- gallium phosphide (GaP), point defect B$_\text{P}$, charge state -2, free-carrier scattering neglected, defect concentration 1 × 10²⁰ cm⁻³: HSE06 (partly with r2SCAN force constants) + T-matrix and Boltzmann transport (remark: the same calculation in r2SCAN missed its lab check on dopants that give free carriers) κ$_L$ (300 K, defect mass perturbation only) 106 W/(m·K)
- 4H-silicon carbide, point defect Mo$_\text{C}$, 4H, 1×10²⁰ cm⁻³ of neutral Mo_C(h), relaxed off-center, Mo_i–V_C-like, isotropic average: HSE06 (partly with r2SCAN force constants) + T-matrix and Boltzmann transport (remark: the same calculation in r2SCAN missed its lab check; from a small supercell, whose images affect the defect strongly) lattice thermal conductivity (T = 300 K, boundary mean free path Λ$_b$ = 20 nm) 21.1 W/(m·K), lattice thermal conductivity (T = 300 K, boundary mean free path Λ$_b$ = 100 nm) 38.1 W/(m·K), lattice thermal conductivity (T = 300 K, boundary mean free path Λ$_b$ = 1000 nm) 62.1 W/(m·K)
- α-gallium oxide in No. 167, point defect As$_\text{Ga}$, charge state 0, defect concentration 1×10²⁰ cm⁻³, orientational average: PBEsol (partly with r2SCAN force constants) + T-matrix and Boltzmann transport (remark: the same calculation in r2SCAN missed its lab check; may not be converged in the phonon mesh) κ$_L$ (300 K, defect mass perturbation only) 15.2 W/(m·K), κ$_L$ (300 K, defect IFC perturbation only) 14.2 W/(m·K)
- ZnInGaO4 in R3m, vacancy on In's site, ordered model, charge -3, no free-carrier scattering, 1e20 defects/cm³: r2SCAN + T-matrix and Boltzmann transport (remark: this method missed its lab check on dopants that give free carriers; the defect's scattering is probably a little low; the real, disordered material conducts heat much less well; a lower structure may have been missed; this charge state may not be the stable one) lattice thermal conductivity perpendicular to the c axis at 300 K 17.5 W/(m·K), lattice contribution to the thermal conductivity in the c direction at 300 K 14.9 W/(m·K)